Calculated properties

Task: estimate the PBEsol ΔSCF on r2SCAN+rVV10 geometries result for a surface O atom (bonded to Si, and to Zr of the adsorbate; level with the adsorbate-free surface's top heavy atom; one of 2 alike) beside the adsorbed product of the step O-H* + O-ZrCl3* → (O)2ZrCl2* + HCl (earlier: ZrCl4 binds at O-H and loses Cl as HCl) on α-cristobalite SiO2(101) with 4.9 single silanols per nm² (coverage 0.61 per nm²) (remark: its lab check passed, but had no case like this; the product may have lower forms).
Answer: O 1s core-level binding energy (CLBE, from the surface's pre-adsorption vacuum level, aligned to one measured peak) 537.46 eV and ΔBE(O 1s) vs. the substrate peak -0.49 eV

Q: What does r2SCAN ΔSCF on r2SCAN+rVV10 geometries give for an O atom (in CO2; bonded to C, and to Hf of the surface) of reacted CO2 (turned into CH2NO2 (with NH2 from the slab, on Hf)) on aminated m-HfO₂(001) with 3.8 bridging NH₂/nm² and 3.8 bridging OH/nm² (surface coverage 0.95 nm⁻²) (remark: its lab check passed, but had no case like this; the surface is metastable, as it has a lower form; other products may be lower)?
A: The O 1s core-level binding energy (CLBE, from the surface's pre-adsorption vacuum level, aligned to one measured peak) is 536.44 eV, the ΔBE(O 1s) vs. the substrate peak is 1.73 eV, the O 1s BE shift from the substrate line (initial-state part only) is 0.53 eV and the final-state (screening) contribution to the O 1s binding energy shift from the substrate line is 1.20 eV.

Task: estimate the PBEsol ΔSCF on r2SCAN+rVV10 geometries result for a surface O atom (bonded to Ga and In, and to Ga of the adsorbate; 0.4 Å below the adsorbate-free surface's top heavy atom; one of 2 alike) beside the adsorbed product of the step O-H* + O-GaEt2* → (O)2GaEt* + C2H6 (earlier: GaEt3 binds at O-H and loses Et as C2H6) on amorphous InGaZnO₄ with 6.9 OH groups/nm² (surface coverage 0.86 nm⁻²) (remark: its lab check passed, but had no case like this; one small patch, and a learned potential made the glass; the surface is metastable, as it has a lower form; the product may have lower forms).
Answer: O 1s core-level binding energy (CLBE, from the surface's pre-adsorption vacuum level, aligned to one measured peak) 535.34 eV and ΔBE(O 1s) vs. the substrate peak 0.69 eV

Q: What does PBEsol ΔSCF on r2SCAN+rVV10 geometries give for an O atom (bonded to C, and to Al of the surface; O-C 1.33 Å, O-surface Al 1.77 Å; one of 2 alike) of intact adsorbed W(CO)6 on bare AlN(10-10) (coverage 1.08 per nm²) (remark: its lab check passed, but had no case like this; at best metastable, as a reacted form is lower; a bond of the surface opens)?
A: The O 1s core-level binding energy (CLBE, from the surface's pre-adsorption vacuum level, aligned to one measured peak) is 536.11 eV.

Task: estimate the RPBE ΔSCF on r2SCAN+rVV10 geometries result for an O atom (bonded to W, and to Al of the surface) of intact adsorbed WOCl4 on pristine NiAl(110) (surface coverage 1.08 nm⁻²) (remark: its lab check passed, but had no case like this; partly dissociated, with a bond stretched by over 18%).
Answer: O 1s core-level binding energy relative to E_F (calibrated against one experimental peak) 530.68 eV

Task: estimate the r2SCAN ΔSCF on r2SCAN+rVV10 geometries result for a surface O atom (bonded to 3 Zr, and to Hf of the adsorbate; 1.0 Å below the adsorbate-free surface's top heavy atom) beside the adsorbed product of the step O-Hf(NMe2)3* + H2O → O-Hf(NMe2)2(OH)* + HNMe2 (earlier: Hf(NMe2)4 binds at O-H and loses NMe2 as HNMe2) on hydroxylated monoclinic ZrO₂ (1̄11) facet with 4.5 μ-OH groups per nm² (surface coverage 0.75 nm⁻²) (remark: its lab check passed, but had no case like this; the product may have lower forms).
Answer: O 1s core-level binding energy (CLBE, from the surface's pre-adsorption vacuum level, aligned to one measured peak) 534.63 eV, ΔBE(O 1s) vs. the substrate peak -0.03 eV, O 1s BE shift from the substrate line (initial-state part only) -0.06 eV and final-state (screening) contribution to the O 1s binding energy shift from the substrate line 0.03 eV

Task: estimate the PBEsol ΔSCF on r2SCAN+rVV10 geometries result for a surface O atom (bonded to 2 Al, and to Al of the adsorbate; accepting an H bond from O; level with the adsorbate-free surface's top heavy atom) beside the adsorbed product of the step O-AlH2(NEtMe2)* + H2O → O-AlH(OH)(NEtMe2)* + H2 (earlier: AlH3(NEtMe2) binds at O-H and loses H as H2) on hydroxylated α-Al₂O₃(0001) termination with 15.3 μ-OH/nm² (surface coverage 0.73 nm⁻²) (remark: its lab check passed, but had no case like this; the product may have lower forms).
Answer: O 1s core-level binding energy (CLBE, from the surface's pre-adsorption vacuum level, aligned to one measured peak) 533.60 eV and ΔBE(O 1s) vs. the substrate peak -0.74 eV

Q: What does r2SCAN ΔSCF give for an O atom (bonded to 1 W at 1.96 Å and 2 Hf at 2.04 to 2.36 Å; 2.4 Å from the defect's centre; 2.2 Å into the monoclinic HfO2(010) from the electrode's outer plane) at interstitial O (1.3 Å outside the electrode's outer plane) in a stack of metal-insulator-metal stack (monoclinic HfO₂(010), W(110) electrodes, O excess of 5.6 atoms/nm²) (remark: atoms' shifts narrowly missed their lab check; one small model of the interface; the oxide's binding energies are probably too high)?
A: The Fermi-level-referenced O 1s binding energy (calibrated with one measured line) is 530.02 eV.

Task: estimate the r2SCAN ΔSCF on r2SCAN+rVV10 geometries result for an O atom (in C6MoO5; bonded to C; one of 5 alike) of reacted Mo(CO)6 (split into C6MoO5 (on Al) and O (on Al)) on pristine Al(111) (surface coverage 0.91 nm⁻²) (remark: its lab check passed, but had no case like this; other products may be lower).
Answer: O 1s core-level binding energy relative to E_F (calibrated against one experimental peak) 532.79 eV

Q: What does HSE06 ΔSCF on r2SCAN+rVV10 geometries give for a surface O atom (bonded to Ga, and to Zn of the adsorbate; 0.1 Å above the adsorbate-free surface's top heavy atom) beside the adsorbed product of the step O-H* + ZnEt2 → O-ZnEt* + C2H6 on GaAs(110), with one OH on each top Ga and one H on each top As (coverage 0.74 per nm²) (remark: its lab check passed, but had no case like this; the surface is metastable, as it has a lower form; the product may have lower forms)?
A: The O 1s core-level binding energy (CLBE, from the surface's pre-adsorption vacuum level, aligned to one measured peak) is 533.71 eV.

Task: estimate the RPBE ΔSCF on r2SCAN+rVV10 geometries result for an O atom (bonded to H and C) of intact adsorbed tBuCOOH on pristine Co(0001) (surface coverage 1.19 nm⁻²) (remark: its lab check passed, but had no case like this).
Answer: O 1s core-level binding energy relative to E_F (calibrated against one experimental peak) 533.50 eV

Task: estimate the LAK ΔSCF on r2SCAN geometries result for an O atom (bonded to 3 Hf at 2.00 to 2.14 Å; 2.7 Å from the defect's centre; 4.3 Å into the monoclinic HfO2(001) from the electrode's outer plane) at Mg on Hf's site (2.9 Å into the monoclinic HfO2(001) from the electrode's outer plane) in a stack of Ti₃AlC(001)/monoclinic HfO₂(001)/Ti₃AlC(001) (remark: atoms' shifts narrowly missed their lab check; one small model of the interface; the stack's own moments are left out; the oxide's binding energies are probably too high).
Answer: Fermi-level-referenced O 1s binding energy (calibrated with one measured line) 531.30 eV

Q: What does PBEsol ΔSCF on r2SCAN+rVV10 geometries give for an O atom (bonded to 3 Ta of the surface) of reacted N2O (split into N2 (on Ta) and O (on Ta)) on bare Ta(110) (coverage 0.81 per nm²) (remark: other products may be lower)?
A: The O 1s core-level binding energy relative to E_F (calibrated against one experimental peak) is 530.85 eV.

Q: What does r2SCAN ΔSCF on r2SCAN+rVV10 geometries give for an O atom (in NO2; bonded to N, and to Cu of the surface; one of 2 alike) of reacted HNO3 (split into NO2 (on Cu) and OH (on Cu)) on pristine Cu(111) (surface coverage 1.14 nm⁻²) (remark: other products may be lower)?
A: The O 1s core-level binding energy relative to E_F (calibrated against one experimental peak) is 531.57 eV.

Q: What does PBEsol ΔSCF on r2SCAN+rVV10 geometries give for a surface O atom (bonded to H and 2 Ti; level with the adsorbate-free surface's top heavy atom) beside reacted HCOOH (split into CHO2 (on Ti) and H (on O)) on clean rutile TiO₂(110) surface (surface coverage 0.87 nm⁻²) (remark: other products may be lower)?
A: The O 1s core-level binding energy (CLBE, from the surface's pre-adsorption vacuum level, aligned to one measured peak) is 537.27 eV and the ΔBE(O 1s) vs. the substrate peak is 1.15 eV.

Task: estimate the RPBE ΔSCF on r2SCAN+rVV10 geometries result for an O atom (bonded to C and Ti, and to Ni of the surface) of intact adsorbed Ti(OiPr)4 on clean NiSi(010) surface (indexed in Pnma with b as the shortest axis) (surface coverage 0.44 nm⁻²) (remark: its lab check passed, but had no case like this; the thin slab distorts; the surface is metastable, as it has a lower form; partly dissociated, with a bond stretched by over 18%).
Answer: O 1s core-level binding energy relative to E_F (calibrated against one experimental peak) 531.38 eV

Task: estimate the r2SCAN ΔSCF result for an O atom (bonded to 3 Al at 1.73 to 1.90 Å; bonded to the added Al; 2.8 Å into the amorphous Al2O3 from the electrode's outer plane) at Al on Mo's site (1.0 Å outside the electrode's outer plane) in a stack of Mo(110)/a-Al₂O₃/Mo(110) (+6.2 O/nm²) (remark: atoms' shifts narrowly missed their lab check; one small model of the interface; the stack has a lower, rebuilt form; the oxide's binding energies are probably too high).
Answer: Fermi-level-referenced O 1s binding energy (calibrated with one measured line) 531.58 eV

Task: estimate the HSE06 ΔSCF on r2SCAN+rVV10 geometries result for a surface O atom (bonded to 2 Sn, and to Ga of the adsorbate; 0.7 Å below the adsorbate-free surface's top heavy atom) beside the adsorbed product of the step O-H* + GaMe3 → O-GaMe2* + CH4 on hydroxylated SnO₂(110) surface of rutile carrying 4.7 terminal plus 4.7 bridging OH per nm² (surface coverage 0.78 nm⁻²) (remark: its lab check passed, but had no case like this; the product may have lower forms).
Answer: O 1s core-level binding energy (CLBE, from the surface's pre-adsorption vacuum level, aligned to one measured peak) 536.04 eV and ΔBE(O 1s) vs. the substrate peak 0.00 eV

Task: estimate the RPBE ΔSCF on r2SCAN+rVV10 geometries result for an O atom (bonded to C, and to Ru of the surface; accepting an H bond from O) of intact adsorbed 2,2,6,6-tetramethyl-3,5-heptanedione (enol) on pristine Ru(0001) (surface coverage 0.63 nm⁻²) (remark: its lab check passed, but had no case like this).
Answer: O 1s core-level binding energy relative to E_F (calibrated against one experimental peak) 530.55 eV